Calculated properties

When TaB2 (P6/mmm) is measured, the work function is 4.09 eV (298 K). At the r2SCAN level, a (101̄0) slab of hexagonal TaB₂ (a half layer of Ta termination above B) shows an E_vac − EF of 3.89 eV.
According to HSE06, an Agᵢ center in Ag₂SiO₃ (No. 19) has a trap level Et − Ev (+/0) of 1.93 eV and a donor ionization energy (+/0) of 0.09 eV.
According to r2SCAN with HSE06 band edges, an As_P center in Zn₂Si₂As₃P (No. 5) (Δμ at the growth limit of lowest defect ΔHf) has a formation energy (EF = Eg/2) of -0.01 eV.
At the r2SCAN level, the (001) surface of La3NbO7 (C2221) (ending in O over O and LaNb, from the bulk band edges) shows a VBM depth below vacuum of 5.97 eV.
According to r2SCAN, a (101) slab of intermetallic Zr₉Pt₁₁ (No. 87) (a half layer of Pt termination above Pt and Zr) has a shift of the outer Pt atoms toward the vacuum, relative to the slab midplane of -0.80 Å.
According to r2SCAN, the (100) surface of Sr6HfO8 (Fm-3m) (ending in O over Sr4O2, from the bulk band edges) has a VBM depth below vacuum of 4.17 eV.
According to r2SCAN with HSE06 band edges, an Al_Sc center in La₂ScAlO₆ (lanthanum scandium aluminum oxide) (No. 14) has a number of unpaired electrons (q = +2) of 0.00, a number of unpaired electrons (q = +1) of 1 and a number of unpaired electrons (q = 0) of 0.00.
Experiment gives ZnS (phase not stated) an ionisation energy of 7.5 eV. At the r2SCAN level, a (112̄0) slab of 15R-ZnS (ZnS termination above ZnS, from the bulk band edges) shows a VBM depth below vacuum of 6.30 eV.
According to r2SCAN with HSE06 band edges, interstitial Mg in Mg2ZnS3 (Cc) (in the growth that favours it most) (remark: further charges may be stable) has a formation energy (charge +2, Fermi level at VBM) of -2.40 eV, a formation energy (charge +1, Fermi level at VBM) of 0.69 eV and a formation energy (charge 0, Fermi level at VBM) of 3.44 eV.
At the r2SCAN level, a (101̄0) slab of AgZnScF₆ (silver zinc scandium fluoride) (No. 163) (a half layer of Ag₂F₄ termination above ZnSc) shows a surface energy σ of 0.61 J/m².
At the r2SCAN level, the (101) surface of HfRhCu2 (I4/mmm) (ending in half a plane of Hf over Cu) shows a shift of the outer Hf atoms toward the vacuum, relative to the slab midplane of -0.31 Å.
At the r2SCAN with HSE06 band edges level, an O_N center in CdGeN₂ (No. 33) (4a site at (0.05, 0.59, 0.34)) shows a trap level Et − Ev (+/0) of 2.25 eV and a donor ionization energy (+/0) of 0.02 eV.
At the r2SCAN+rVV10 level, a (010) slab of Ba₂TiSe₄ (barium titanium selenide) (No. 11) (Se termination above Ba₂TiSe₂) shows a surface energy σ of 0.42 J/m².
According to HSE06, a disordered solid solution of CdₓGe₁₋ₓSe (x = 0.636) (No. 186) (remark: The cell didn't keep the structure that is given, since its atoms moved up to 2.4 Å from their sites, so its values are those of a distorted form) has a computed Eg^SOC of 1.38 eV.
At the r2SCAN with HSE06 band edges level, Al on Mg's site in MgAgSb (I-4c2) (remark: further charges may be stable) shows a trap level Et − Ev (+/0) of 0.29 eV and a donor ionization energy (+/0) of 0.00 eV.
According to r2SCAN, a (001) slab of ScNiCuSi₂ (scandium nickel copper silicide) (No. 119) (a half layer of Sc termination above Si) has an E_vac − EF of 3.30 eV.
At the HSE06 level, the (11-1) surface of Cu2HgSiTeS3 (Cm) (ending in half a plane of Hg over S, from the bulk band edges) shows a CBM depth below vacuum of 4.08 eV.
At the HSE06 level, a Mg_Ga center in YGG (Y₃Ga₅O₁₂) (16a site at (0, 0, 0)) (remark: further charges may be stable) shows an acceptor ionization energy (0/−) of 0.70 eV and a trap depth Ec − Et (0/−) of 4.65 eV.
At the r2SCAN level, a (111) slab of BaZn₂Si₂O₇ (No. 63) (Ba termination above 2 O, from the bulk band edges) shows a VBM depth below vacuum of 5.76 eV.
According to r2SCAN, a (101̄1) slab of intermetallic HoAu₃Al₇ (No. 167) (Al termination above AuAl) has a mean E_surf of 1.35 J/m² and an average isotropic surface stress (positive = tensile) of 0.5 N/m.
At the r2SCAN with HSE06 band edges level, a Cr_Sn center in Ca₂TiSnSi₂O₁₀ (No. 2) shows a spectral width of the emission at T = 300 K (h⁺ capture, initial q = -1) of 0.73 eV.
According to r2SCAN with HSE06 band edges, Fe on Sr's site in rock-salt SrO (Fm-3m) has a number of unpaired electrons (q = +3) of 3, a number of unpaired electrons (q = +2) of 4, a number of unpaired electrons (q = +1) of 5, a number of unpaired electrons (q = 0) of 4 and a number of unpaired electrons (q = -1) of 3.
According to r2SCAN+rVV10 with HSE06 band edges, a P_W center in 2H-WSe₂ (remark: further charges may be stable) has a number of unpaired electrons (q = 0) of 1 and a number of unpaired electrons (q = -1) of 0.00.
At the r2SCAN+U+rVV10 level, a (001) slab of K₂CoCl₄ (potassium cobalt chloride) (No. 14) (K termination above Cl) shows a Co magnetic moment (topmost sites, within atomic spheres) of 2.58 μ_B.
According to r2SCAN, a (101) slab of NaMgAs (sodium magnesium arsenide) (No. 129) (Na termination above Mg) has an unoccupied surface-state position below the conduction band edge of 0.12 eV and an isotropic part of the surface stress tensor (positive for tension) of 0.5 N/m.
At the HSE06 level, the (001) surface of BaAu2SiSe4 (I222) (ending in Au over 2 Se, from the bulk band edges) shows a VBM depth below vacuum of 5.07 eV.
At the r2SCAN+U level, a neutral Va_V center in SrV₃O₇ (strontium vanadium oxide) (No. 59) (2b position, fractional coordinates (0.25, 0.75, 0.41), vanadium-rich conditions) shows a formation energy of 6.39 eV.
According to r2SCAN, a disordered solid solution of GaₓRu₁₋ₓAs (x = 0.733) (No. 216) has a V/N of 22.2 Å3/atom.
According to HSE06, a (010) slab of Ba₂RuF₈ (barium ruthenium fluoride) (No. 12) (2 F termination above Ba₂RuF₄, from the bulk band edges) has a CBM depth below vacuum of 4.56 eV.
At the HSE06 level, a Gaᵢ center in Lu₃Ga₅O₁₂ garnet (remark: further charges may be stable) shows a trap level Et − Ev (3+/+) of 4.01 eV, a trap depth Ec − Et (3+/+) of 1.19 eV, a trap level Et − Ev (+/0) of 5.18 eV and a donor ionization energy (+/0) of 0.03 eV.
At the r2SCAN+rVV10 level, TaNbSe (tantalum niobium selenide) (No. 129) shows a monolayer strain on release from the crystal of -0.2 %, a bulk layer spacing d of 9.90 Å and a shortest distance between atoms in adjacent layers of 3.61 Å.
At the HSE06 level, a nearest-neighbor Mg_Zr–Cl_O pair in monoclinic ZrO₂ (No. 14) shows a metastable trap level Et − Ev (3+/2+) of 1.08 eV, a metastable trap depth Ec − Et (3+/2+) of 4.13 eV, a metastable acceptor ionization energy (0/−) of 0.88 eV and a metastable trap depth Ec − Et (0/−) of 4.33 eV.